Task: estimate the r²SCAN+rVV10 result for NbCsS3 (P6_3mc, hexagonal).
Answer: calculated bandgap 0.60 eV

Task: estimate the DD-r²SCANH result for Mg3B2N4 (Ibam, orthorhombic).
Answer: calculated bandgap 5.26 eV

Q: What does HSE give for Th2ONTe2 (Immm, orthorhombic)?
A: The calculated bandgap is 0.55 eV.

Task: estimate the DD-r²SCANH result for HT-lithium cobalt dioxide.
Answer: calculated bandgap 4.42 eV

Task: estimate the r²SCAN+rVV10 result for CrCsH2F2 (R3m, rhombohedral).
Answer: calculated bandgap 2.45 eV

Q: What does HSE give for NaSi2BO6 (P1, triclinic)?
A: The calculated bandgap is 7.08 eV.

Experimentally, Cs3Bi (Fm-3m) has a band gap of 0.55 eV (β).
Task: estimate the r²SCAN+rVV10 result for Cs3Bi (Fm-3m).
Answer: calculated bandgap 0.92 eV

Task: estimate the an optimally tuned hybrid with spin-orbit coupling result for AgYSe2 (I4_1/amd, tetragonal).
Answer: calculated bandgap 1.74 eV

Task: estimate the HSE result for GaAuHf (F-43m, cubic).
Answer: calculated bandgap 0.82 eV

Task: estimate the r²SCAN+rVV10 result for RaSc2Se4 (Pnma).
Answer: calculated bandgap 1.34 eV

Task: estimate the r²SCAN result for Sn3Al3Ce2 (Pmmm, orthorhombic).
Answer: calculated bandgap 0.00 eV

Task: estimate the PBE0 result for RbAlW2O8 (rubidium aluminium tungstate) (P-1, triclinic).
Answer: calculated bandgap 6.47 eV

Q: What does r²SCAN give for PbBaF4 (R-3m, rhombohedral)?
A: The calculated bandgap is 5.13 eV.

Task: estimate the HSE result for AgCePO (R-3m, rhombohedral).
Answer: calculated bandgap 1.06 eV

Q: What does r²SCAN give for ordered Mg0.25Zn0.75Se (Pmn2_1, orthorhombic)?
A: The calculated bandgap is 2.24 eV.

Q: What does r²SCAN+D4 give for BiHgOS (C2/m)?
A: The calculated bandgap is 1.85 eV.

Task: estimate the HSE result for PbCdCa (P-62m, hexagonal).
Answer: calculated bandgap 0.00 eV

Q: What does HSEsol give for KPt2S3 (R-3m)?
A: The calculated bandgap is 2.16 eV.

Q: What does HSE give for HgPbCa3O6 (R-3c, rhombohedral)?
A: The calculated bandgap is 2.54 eV.

Task: estimate the HSE result for BaNa2Sb2 (I4/mmm, tetragonal).
Answer: calculated bandgap 0.00 eV

Task: estimate the r²SCANh result for GaCuGe2N4 (I-4, tetragonal).
Answer: calculated bandgap 1.45 eV

Q: What does r²SCAN give for MnSc2GaO6 (P-6m2)?
A: The calculated bandgap is 0.86 eV.

Q: What does r²SCAN give for Gd4Ba11O17 (R-3m, rhombohedral)?
A: The calculated bandgap is 2.37 eV.

Task: estimate the PBE0 result for KScS2O8 (Cm, monoclinic).
Answer: calculated bandgap 6.06 eV

Task: estimate the HSE result for LuCuSe2 (P3m1).
Answer: calculated bandgap 2.04 eV

Task: estimate the r²SCAN+rVV10 result for Ag2PdI6 (P-31m).
Answer: calculated bandgap 0.07 eV

Task: estimate the HSE result for MoCuKS4 (I-4, tetragonal).
Answer: calculated bandgap 1.90 eV

Q: What does r²SCAN give for Na2LiNbO4 (Pc)?
A: The calculated bandgap is 5.02 eV.

Q: What does HSE give for RbXeF5 (Cmcm)?
A: The calculated bandgap is 5.39 eV.

Task: estimate the HSEsol result for Ra2SbBr (R-3m).
Answer: calculated bandgap 1.60 eV

Q: What does HSE give for HgRa2Ge (Fm-3m, cubic)?
A: The calculated bandgap is 0.10 eV.

Q: What does HSE give for Mo2NaF7 (Fm-3m, cubic)?
A: The calculated bandgap is 3.33 eV.